Computed values

According to RPBE on r2SCAN geometries, Si interstitial in a-W2C (largest interstitial voids as initial sites, relaxed, arithmetic mean over sites) (remark: not checked against measurements; a learned potential made the glass; an estimate, as the glass settled further at some sites; the glass settled further at some sites) has a solution energy with respect to elemental bulk Si of 0.44 eV.

According to r2SCAN+rVV10 on r2SCAN geometries, an extra Ta atom in hydrogenated amorphous silicon nitride (SiN:H) with 20% H (charge +1, Fermi level at mid-gap, mean over cells' lowest sites) (remark: not checked against measurements; the glass is a bond-switching model; the glass settled further in some cells) has a solution energy with respect to elemental bulk Ta of 1.57 eV and an insertion energy relative to an isolated Ta atom of -6.74 eV.

At the r2SCAN level, an interstitial Cd atom in TaN (P-62m, hexagonal) (remark: not checked against measurements; may not be converged with the cell's size; it pushes an atom of N off its site) shows a Cd defect formation energy (reference: elemental bulk Cd) of 11.75 eV.

At the r2SCAN level, an interstitial Pt atom in Ta2N (P-31m, trigonal) (remark: not checked against measurements) shows a Pt defect formation energy (reference: elemental bulk Pt) of 5.53 eV.

At the PBE0-D3(BJ) on r2SCAN+rVV10 geometries level, one N2 molecule in amorphous Ga2O3 (at one cell's lowest site, centred 2.56 Å from the nearest atom of the undisturbed glass, closest contact N to O 2.57 Å) (remark: not checked against measurements; a learned potential made the glass) shows a solution energy E_sol (gas-phase reference, negative = bound) of 0.25 eV.

According to HSE06 on r2SCAN geometries, In interstitial in a-Zn2SiO4 (+3 charge state, Fermi level at the middle of the gap, averaged over supercells using the most stable site in each) (remark: not checked against measurements; a learned potential made the glass) has an insertion energy relative to an isolated In atom of -3.75 eV.

According to r2SCAN+rVV10 on r2SCAN geometries, an extra Ti atom in hydrogenated amorphous silicon carbonitride (SiCN:H) with 39% H (charge 0, mean over cells' lowest sites) (remark: not checked against measurements; the glass is a bond-switching model) has a solution energy with respect to elemental bulk Ti of 0.41 eV and an insertion energy relative to an isolated Ti atom of -4.47 eV.

At the RPBE on rescaled r2SCAN geometries level, interstitial C in NbN (P-6m2) (most stable site, C takes a site of N and pushes that atom out, C next to 1 N, host N displaced off the lattice sites, C taken from CH4 with release of H2) (remark: not checked against measurements) shows a heat of solution without zero-point correction of 6.24 eV and a solution energy E_sol with r²SCAN ZPE of 5.74 eV.

At the PBEsol on r2SCAN geometries level, Pd substituting for Ti in TiSi (Pnma, orthorhombic) (element-rich limits at μ_i = μ_i(pure element) or where a vacancy formation energy reaches zero, other compounds neglected) (remark: not checked against measurements) shows a dissolution energy of Pd from bulk Pd (Ti-rich) of 1.83 eV and a dissolution energy of Pd from bulk Pd (Si-rich) of 0.12 eV.

According to RPBE on rescaled r2SCAN geometries, Cl trapped at a vacancy of Ni in Ni2Si (Pnma) (the lowest of the inequivalent Ni sites, Cl next to 8 Ni, one Si atom moved from its own site to a site of Ni, including the vacancy's formation, Cl taken from HCl with release of H2, removed Ni referred to the pure element) (remark: not checked against measurements) has a heat of solution without zero-point correction of 5.91 eV and a solution energy E_sol with r²SCAN ZPE of 5.90 eV.

At the optB86b-vdW on r2SCAN geometries level, Rh substituting for Mo in MoN (Pnma, orthorhombic) (element-rich limits at μ_i = μ_i(pure element) or where a vacancy formation energy reaches zero, other compounds neglected) (remark: not checked against measurements; the perfect host can distort, which makes this less sure) shows a dissolution energy of Rh from bulk Rh (Mo-rich) of 2.39 eV and a dissolution energy of Rh from bulk Rh (N-rich) of 1.31 eV.

At the PBEsol on r2SCAN geometries level, an interstitial Mo atom in NbSi2 (P6222, hexagonal) (remark: not checked against measurements) shows a Mo defect formation energy (reference: elemental bulk Mo) of 4.74 eV.